First-principles data

formula & symmetry & case & functional & remark & result & measured \\
\hline
InP (111)B (F-43m) with a Xe (111) (Fm-3m) overlayer, coincidence cell 3 & - & - & r2SCAN+rVV10 with HSE06 band edges & - & valence band offset ΔE$_v$ (positive if lower in InP) -3.31 eV; conduction band offset ΔE$_c$ (positive if lower in InP) 2.28 eV & - \\
MgAl$_2$O$_4$ (110) (Fd-3m) with a Si$_3$N$_4$ (10-10) (P31c) overlayer & - & - & r2SCAN+rVV10 with HSE06 band edges & - & valence band offset ΔE$_v$ (positive if lower in MgAl$_2$O$_4$) 1.91 eV; conduction band offset ΔE$_c$ (positive if lower in MgAl$_2$O$_4$) 0.780 eV & - \\
Co2Si & Pnma & - & DFT (r2SCAN) & - & density ρ 7.74 g/cm³; energy relative to competing phases 4 meV/atom; cohesive energy 5.02 eV per atom; electronic density of states at the Fermi level N(E$_F$) 0.47 per eV per atom & density 7.42 g/cm³ (α (orthorhombic)) \\
La$_2$TiO$_5$ (001) (Pnma)/CuGaSe$_2$ (110) (I-42d) interface & - & - & r2SCAN+rVV10 & - & interface separation energy 1.17 J m-2; shortest nearest-neighbour distance across the interface 1.83 Å; interface dipole (ID) -2.03 eV & - \\
Ba$_3$V$_2$O$_8$ (0001) (R-3m)/ZnO (11-20) (P6$_3$mc) interface & - & - & r2SCAN+rVV10 & - & interface separation energy 0.785 J m-2; shortest nearest-neighbour distance across the interface 2.00 Å; interface dipole (ID) -2.40 eV & - \\
Sn on AlSb(001) & - & - & r2SCAN with HSE06 band edges & this method failed a lab check: a barrier's change between two contacts on one III–V crystal; this method failed a lab check: a barrier's change between two nitrides or other such compounds on Si or Ge & n-type barrier height 0.264 eV; p-type barrier height 1.31 eV & - \\
Nb$_2$AlC (0001) (P6$_3$/mmc)/Mg$_4$Ta$_2$O$_9$ (0001) (P-3c1) & - & - & r2SCAN+rVV10 with HSE06 band edges & this method failed a lab check: a barrier's change between two metals on one substrate & n-type barrier height 0.806 eV; p-type barrier height 5.08 eV & - \\
ZrB$_2$ (10-11) (P6/mmm)/ScNbO$_4$ (010) (P2/c) interface & - & - & r2SCAN+rVV10 & this method failed a lab check: work of separation & interface separation energy 1.39 J m-2 & - \\
Nb (110) (Im-3m)/LaP (100) (Fm-3m) & - & - & r2SCAN+rVV10 with HSE06 band edges & this method failed a lab check: a barrier's change between two metals on one substrate & n-type barrier height -0.500 eV; p-type barrier height 0.574 eV & - \\
Al (100) (Fm-3m)/TaN (10-10) (P-6m2) interface, coincidence cell 2 & - & - & r2SCAN+rVV10 & - & interface separation energy 2.56 J m-2; shortest nearest-neighbour distance across the interface 1.90 Å; contact potential difference Φ(Al) − Φ(TaN) -0.988 eV & - \\
TaIr$_3$ (100) (Pm-3m)/NiTe$_2$ (0001) (P-3m1) interface & - & - & r2SCAN+rVV10 & - & interface separation energy 2.68 J m-2; shortest nearest-neighbour distance across the interface 2.54 Å; contact potential difference Φ(TaIr$_3$) − Φ(NiTe$_2$) 0.423 eV & - \\
FeF$_2$ (101) (P4$_2$/mnm) with a ZnF$_2$ (101) (P4$_2$/mnm) overlayer & - & - & r2SCAN+rVV10 with HSE06 band edges & - & valence band offset ΔE$_v$ (positive if lower in FeF$_2$) -3.69 eV; conduction band offset ΔE$_c$ (positive if lower in FeF$_2$) -1.25 eV & - \\
Mo$_3$Ta/Al$_2$O$_3$ gate stack & - & - & DFT (r2SCAN) & a learned potential made the glass; this method failed a lab check: effective work function on HfO₂ & eWF 3.95 eV & - \\
LaCuOS (102) (P4/nmm) with an InGaAs$_2$ (100) (P-4m2) [zincblende (110)] overlayer & - & - & r2SCAN+rVV10 with HSE06 band edges & - & valence band offset ΔE$_v$ (positive if lower in LaCuOS) 0.746 eV; conduction band offset ΔE$_c$ (positive if lower in LaCuOS) -1.55 eV & - \\
Lu5Ge3 & P63/mcm & (0001) surface & DFT (r2SCAN) & - & work function φ 2.6 eV & - \\
C2/c Ba2ZnO3(001) on F-43m GaAs(100) & - & - & r2SCAN+rVV10 with HSE06 band edges & - & valence band offset ΔE$_v$ (positive if lower in GaAs) -2.55 eV; conduction band offset ΔE$_c$ (positive if lower in GaAs) 0.609 eV & - \\